{"compound": "Sb₂OSSe", "space_group": "C2/m, monoclinic", "method": "r2SCAN0", "theoretical band gap [eV]": 2.4}
{"compound": "(101̄0)-oriented Co₂Pd surface", "space_group": "P6̄2m, hexagonal", "system": "t_film = 7.8 Å", "method": "r2SCAN", "work function [eV]": 4.4}
{"compound": "InSc3O6", "space_group": "Cm", "method": "PBEsol", "conduction-band effective mass [m_0]": 0.62}
{"compound": "TaMnIr₂", "space_group": "P4/mmm, tetragonal", "system": "lead incorporated on the tantalum sublattice, 1/8 substitution", "method": "PBEsol", "lattice parameter a [Å]": 3.895, "lattice constant c [Å]": 3.774, "doped-site bond distance d_avg, averaged over the 12 nearest neighbours [Å]": 2.789, "relative variation of the volume per atom [%]": 1.457}
{"compound": "TaW3S3Se5", "space_group": "Pm", "method": "HSE06+D3(BJ)", "electronic density of states near the Fermi level (within about 0.4 eV) [states/eV per atom]": 0.228}
{"compound": "Zr5Ga3", "system": "(101) film, about 7 Å thick, with Si for the outermost Ga", "method": "HSE12s", "electronic density of states near the Fermi level (within about 0.2 eV) [states/eV per atom]": 0.774}
{"compound": "(110)-oriented Fe₄Rh₅Zn surface", "space_group": "P4/mmm, tetragonal", "system": "t_film = 4.2 Å", "method": "r2SCAN", "E_surf [J/m2]": 2.1}
{"compound": "magnesium orthosilicate", "space_group": "P3̄m1, trigonal", "system": "arsenic incorporated on the silicon sublattice, 1/6 substitution", "method": "LAK", "theoretical largest E_g near the Fermi energy [eV]": 2.800, "theoretical occupied-unoccupied gap [eV]": 1.256, "measured": "undoped Mg2SiO4 (forsterite, Pnma): band gap 8.7 eV (300 K, normal-incidence specular reflectance)"}